Within r²SCAN, from the optical spectrum, FeB-type titanium monosilicide (wavelength: 633, thickness: 10) is found to have a plasma frequency ω_p of the free electrons of 2.52 eV.